Computed values

A C atom (in C3H8N; bonded to 2 H, N and C) of the adsorbed product of the step Hf(NEtMe)4 → Hf(NEtMe)3* + NEtMe* on clean Si(100)-p(2×2) with buckled dimers (surface concentration Γ = 0.85 nm⁻²) was studied in r²SCAN ΔSCF on r²SCAN+rVV10 geometries (remark: its lab check passed, but had no case like this; the product may have lower forms), where its core-level C 1s binding energy (from the vacuum level of the adsorbate-free surface, calibrated to one measured line) equals 290.43 eV.
Within ωB97M-V//ωB97X-D3(BJ), the gas-phase ion-pair formation e⁻ + BMe2I → BMeI⁺ + CH3⁻ + e⁻ (remark: not checked against measurements) is found to have a thermochemical threshold energy at 0 K of 10.88 eV.
An O atom (bonded to 1 In and 3 Zn; 2.77 Å from the defect) at interstitial H (charge +1; as a hydroxyl; nearest metals Zn at 2.4 Å, Zn at 2.6 Å, Zn at 2.6 Å, In at 2.7 Å and Zn at 2.8 Å) in indium zinc oxide (amorphous, 1 In per 2 Zn) was studied in HSE06 on r²SCAN geometries (remark: such values missed their lab check; a learned potential made the glass), where its quadrupole coupling C_Q of ¹⁷O equals 2.33 MHz.
cyclo[CH2CHCHCHCHCH] on Ru/Si-terminated CsCl-type RuSi(110) was studied in r²SCAN+rVV10//rev-vdW-DF2 (remark: the same calculation in rev-vdW-DF2 missed its lab check), where its formation energy (against CH4(g) and H2(g)) equals 6.18 eV.
Within RPBE on r²SCAN geometries, one impact of a neutral 5 eV F atom on fluorinated monoclinic HfO2(-111) with 18.3 × 10¹⁴ F atoms/cm² (incident along the normal, on a line that passes 1.14 Å from F 1.0 Å above the top and 1.30 Å from Hf 0.5 Å below the top, slab at 0 K) (remark: not checked against measurements; one trajectory, not a mean) is found to have a lasting energy change (of the relaxed slab holding the F and whatever left it, at rest, over the untouched slab and the free projectile) of -0.60 eV.
Mn diffusion along the coincidence interface of Cu(111) with N-terminated TiN(111) (matched at 4:3 surface cells, rotated by 30°, TiN strained by -2.4% and -2.4%) was studied in r2SCAN meta-GGA (remark: this method missed its lab check; an idealized interface), where its activation energy including any defect formation (along [-101]) equals 1.00 eV, its activation energy including any defect formation (along [1-21]) equals 1.00 eV, its activation energy in the easiest direction minus the bulk's equals -0.88 eV and its activation energy in the easiest direction minus the bulk's, plus the segregation energy equals -1.61 eV.
Within BEEF-vdW on rescaled rev-vdW-DF2 geometries, oxygen interstitial in the subsurface region of NiSi2(111) (Si-terminated) (3 O adatoms per cell (5.9 nm⁻²), the most weakly bound one moved to its preferred site between 2.58 and 5.16 Å deep while the rest remain adsorbed) (remark: the same calculation in rev-vdW-DF2 missed its lab check on pure metals; the layer reconstructs the surface, and other reconstructions may be lower; reference state: metastable, as a structure with a displaced host atom lies lower) is found to have an energy relative to O on the surface of 1.78 eV.
Within scalar-relativistic PBE0, the Nb–Hf pair (neutral atoms, isolated) (collision treated classically, repulsive wall only, lowest state found, as a function of relative translational energy) (remark: not checked against measurements) is found to have a momentum-transfer cross section (at 100 eV) of 4.74 Å², a momentum-transfer cross section (at 300 eV) of 3.17 Å², a momentum-transfer cross section (at 1000 eV) of 1.85 Å² and a momentum-transfer cross section (at 3000 eV) of 1.04 Å².
Within RPBE//rev-vdW-DF2, cyclo[CCCHCHCHCH] adsorbed on Ru(10-15) (remark: the same calculation in rev-vdW-DF2 missed its lab check) is found to have a formation energy (against CH4(g) and H2(g)) of 7.18 eV.
Within r2SCAN meta-GGA, an O atom (bonded to 2 In and 1 Ga; 3.65 Å from the defect) at interstitial H (charge -1; as H on metal; nearest metals In at 1.8 Å, In at 2.0 Å, Ga at 2.8 Å, In at 3.0 Å and In at 3.6 Å) in indium gallium oxide (amorphous, 1 In per 2 Ga) (remark: such values missed their lab check; a learned potential made the glass; usually not the lowest form at this charge; includes a lasting rearrangement of the glass) is found to have a quadrupole coupling C_Q of ¹⁷O of 4.57 MHz and a field-gradient asymmetry η of 0.53.
Within HSE06-D3(BJ)//r²SCAN+rVV10, the reaction Mo(CO)6 → Mo(CO)5* + CO at a full inhibitor layer of (dimethylamino)trimethylsilane (bound by SiMe3(NMe2) + H* → SiC3H9* + C2H7N; 2.7 per nm²) on amorphous Al2O3 with 7.2 OH per nm² (1.11 nm² cell) (remark: not checked against measurements; from a constrained structure, not a true saddle; one patch of a glass that a learned potential made; the slab has a lower form) is found to have a transition-state energy (relative to the separated reactants) of 1.53 eV and an activation barrier (from the adsorbed state) of 2.24 eV.
Within r2SCAN meta-GGA, interstitial Ca (Ca_i) diffusion in zinc-blende Si0.5Ge0.5 (F-43m, cubic) (an ordered alloy, path: the lowest for long-range travel, charge +2) (remark: not checked against measurements) is found to have a migration barrier at a hydrostatic volume change of -1.5% of 1.584 eV, a migration barrier at a hydrostatic volume change of +1.5% of 1.511 eV, a migration barrier at -2% biaxial strain in the (001) plane in the most favourable orientation of 1.600 eV, a migration barrier at +2% biaxial strain in the (001) plane in the most favourable orientation of 1.474 eV, a migration barrier at -1% strain under uniaxial stress along [110] in the most favourable orientation of 1.505 eV and a migration barrier at +1% strain under uniaxial stress along [110] in the most favourable orientation of 1.476 eV.
Within HSE06 (partly with r²SCAN force constants) + T-matrix and Boltzmann transport, Hf on Ga's site in alpha-Ga2O3 (R-3c) (charge +1, no free-carrier scattering, 1e20 defects/cm³, averaged over directions) (remark: the same calculation in r2SCAN missed its lab check on dopants that give free carriers; the defect's scattering is probably a little low) is found to have a lattice thermal conductivity at 300 K (free paths limited by boundaries to 20 nm) of 5.20 W/(m K), a lattice thermal conductivity at 300 K (free paths limited by boundaries to 100 nm) of 7.55 W/(m K) and a lattice thermal conductivity at 300 K (free paths limited by boundaries to 1000 nm) of 10.7 W/(m K).
Within transition-state theory on r²SCAN+rVV10 with PBEsol's prefactor, a single Rh adatom at a B-type step on Rh(111) with Ta in every other edge site (remark: this method missed its lab check on barriers; the slab's magnetism may be an artefact; the added element's arrangement is assumed) is found to have a rate per path of descending the step by a hop (25 °C) of 30000 s⁻¹, a rate per path of descending the step by a hop (100 °C) of 1.1e+06 s⁻¹, a rate per path of descending the step by a hop (250 °C) of 6.9e+07 s⁻¹ and a rate per path of descending the step by a hop (400 °C) of 6.8e+08 s⁻¹.
Within PBE0-D3(BJ) on r²SCAN+rVV10 geometries, one H2O molecule in densified amorphous SiO2 (remark: not checked against measurements; the glass is a bond-switching model; in some cells a lower path may be missing) is found to have a barrier to permeation (highest point of the easiest path through the glass, relative to the free gas, median over 5 cells) of 0.81 eV and a barrier to diffusion (highest point of the easiest path through the glass, relative to the lowest site, median over 5 cells) of 1.16 eV.
Within HSE06 hybrid DFT, a nearest-neighbor v_C–v_C pair in zinc-blende SiC (3C polytype, charge +1, spin 1/2, about Cs symmetry, nucleus: Si with 3 C at 1.87 to 1.91 Å and 1 Si at 2.63 Å, with the most spin, mean of 2 alike) is found to have a net spin on the atom (in its Voronoi cell) of 0.229 electrons, a net s spin on the atom (in its PAW sphere) of 0.025 electrons, a net p spin on the atom (in its PAW sphere) of 0.087 electrons and a net d spin on the atom (in its PAW sphere) of 0.007 electrons.